DFT results

GGA-PBEsol run on CdBrI, two-dimensional (2D) nanosheet, in-plane ε_xx = ε_yy = +0.8% finished: energy difference ΔE with respect to the unstrained lattice = 0.463 meV atom⁻¹, average in-plane stress (tensile positive) = 0.290 N/m
MACE-MPA-0+D3(BJ) (machine-learned potential) run on 1T-SnSe2 (space group P-3m1), -0.75% uniaxial strain along [0001] finished: energy difference ΔE with respect to the unstrained lattice = 0.100 meV atom⁻¹, longitudinal stress in uniaxial tension (+) or compression (−) = -0.169 GPa
PET-MAD-S 1.6 (machine-learned potential) run on D023 HfAl3 (space group I4/mmm), +2.25% biaxial (100) strain at constant perpendicular cell length finished: energy difference ΔE with respect to the unstrained lattice = 12.58 meV atom⁻¹, average of the two in-plane principal stresses (tension taken as positive) = 5.108 GPa
GGA-PBE run on spinel CdIn2O4 (space group Fd-3m), +2.4% biaxial strain in the (001) plane finished: energy difference ΔE with respect to the unstrained lattice = 6.442 meV atom⁻¹, average of the two in-plane principal stresses (tension taken as positive) = 3.055 GPa
PBE+D3(BJ) run on tetradymite-type Sb2SeTe2 (space group R-3m), -1.6% (0001) biaxial strain finished: energy difference ΔE with respect to the unstrained lattice = 3.893 meV atom⁻¹, average of the two in-plane principal stresses (tension taken as positive) = -1.333 GPa
PET-OMat-S (machine-learned potential) run on CsTaS3 (space group P6_3mc), -2% (0001) biaxial strain finished: energy difference ΔE with respect to the unstrained lattice = 2.316 meV atom⁻¹, average of the two in-plane principal stresses (tension taken as positive) = -0.667 GPa
CHGNet 0.3.0 (machine-learned potential) run on CuIn2GeO6 (space group P-6m2), +2.4% (0001) biaxial strain finished: energy difference ΔE with respect to the unstrained lattice = 7.492 meV atom⁻¹, average of the two in-plane principal stresses (tension taken as positive) = 4.030 GPa
CHGNet 0.3.0 (machine-learned potential) run on SiO2 (space group P6222), +0.5% uniaxial strain along [0001] finished: energy difference ΔE with respect to the unstrained lattice = 0.088 meV atom⁻¹, longitudinal stress in uniaxial tension (+) or compression (−) = 0.398 GPa
PET-OMAD-S (machine-learned potential) run on Si5CGe4 (space group I-4m2), +2% (001) biaxial strain finished: energy difference ΔE with respect to the unstrained lattice = 6.898 meV atom⁻¹, average of the two in-plane principal stresses (tension taken as positive) = 2.897 GPa
CHGNet 0.3.0 (machine-learned potential) run on VS2 (space group Pa-3), +2% (001) biaxial strain finished: energy difference ΔE with respect to the unstrained lattice = 7.355 meV atom⁻¹, average of the two in-plane principal stresses (tension taken as positive) = 2.803 GPa
GGA-PBEsol run on Sn2S3Se (space group Imm2), +1.2% uniaxial strain along [100] finished: energy difference ΔE with respect to the unstrained lattice = 0.587 meV atom⁻¹, longitudinal stress in uniaxial tension (+) or compression (−) = 0.790 GPa
PET-OMat-S (machine-learned potential) run on CdZn5S6 (space group P3m1), +3% (0001) biaxial strain finished: energy difference ΔE with respect to the unstrained lattice = 14.53 meV atom⁻¹, average of the two in-plane principal stresses (tension taken as positive) = 3.522 GPa
MACE-MPA-0+D3(BJ) (machine-learned potential) run on ordered In0.75Ga0.25Se0.5S0.5 (space group P3m1), +1.5% (0001) biaxial strain finished: energy difference ΔE with respect to the unstrained lattice = 3.752 meV atom⁻¹, average of the two in-plane principal stresses (tension taken as positive) = 1.437 GPa
SevenNet-0 (machine-learned potential) run on TaW3Mo3 (space group Cm), +1% biaxial strain in the (001) plane, other dimensions held finished: energy difference ΔE with respect to the unstrained lattice = 5.575 meV atom⁻¹, average of the two in-plane principal stresses (tension taken as positive) = 5.309 GPa
GGA-PBE run on t-HfO2, [100] axis strained uniaxially by -1.5% finished: energy difference ΔE with respect to the unstrained lattice = 1.666 meV atom⁻¹, longitudinal stress in uniaxial tension (+) or compression (−) = -3.175 GPa
AM05 run on La3YO6 (space group P3m1), +1% (0001) biaxial strain finished: energy difference ΔE with respect to the unstrained lattice = 2.112 meV atom⁻¹, average of the two in-plane principal stresses (tension taken as positive) = 2.303 GPa
GGA-PBEsol run on SrPbTi2O6 (space group I4mm), under uniaxial strain of -2.25% in the [001] direction, other dimensions fixed finished: energy difference ΔE with respect to the unstrained lattice = 3.009 meV atom⁻¹, longitudinal stress in uniaxial tension (+) or compression (−) = -3.740 GPa
r²SCAN run on ordered Hf0.5Ti0.5O2 (space group Pmmm), -1% (001) biaxial strain (remark: doubtful) finished: energy difference ΔE with respect to the unstrained lattice = 4.775 meV atom⁻¹
PET-MAD-S 1.6 (machine-learned potential) run on ordered Hf0.6Zr0.4N (space group C2/m), [100] axis strained uniaxially by -3% finished: energy difference ΔE with respect to the unstrained lattice = 8.803 meV atom⁻¹, longitudinal stress in uniaxial tension (+) or compression (−) = -7.906 GPa
MACE-MPA-0 (machine-learned potential) run on NaLi2Bi3S6 (space group C2/m), +3% (010) biaxial strain finished: energy difference ΔE with respect to the unstrained lattice = 9.571 meV atom⁻¹, average of the two in-plane principal stresses (tension taken as positive) = 2.136 GPa
EAM (force field) run on MoFe2Al (space group I4/mmm), +2.25% (001) biaxial strain (remark: doubtful) finished: energy difference ΔE with respect to the unstrained lattice = 7.015 meV atom⁻¹, average of the two in-plane principal stresses (tension taken as positive) = 3.614 GPa
GFN1-xTB (tight binding) run on SnSi3Ge4 (space group Pmm2), -4.5% biaxial strain in the (001) plane, other dimensions held finished: energy difference ΔE with respect to the unstrained lattice = 57.78 meV atom⁻¹, average of the two in-plane principal stresses (tension taken as positive) = -9.448 GPa
PET-MAD-S 1.6 (machine-learned potential) run on SnSi5 (space group P2_1/m), +2% (001) biaxial strain finished: energy difference ΔE with respect to the unstrained lattice = 8.865 meV atom⁻¹, average of the two in-plane principal stresses (tension taken as positive) = 3.130 GPa
GGA-PBEsol run on MoTe2, two-dimensional (2D) nanosheet, in-plane ε_xx = ε_yy = +1% finished: energy difference ΔE with respect to the unstrained lattice = 2.089 meV atom⁻¹, average in-plane stress (tensile positive) = 1.069 N/m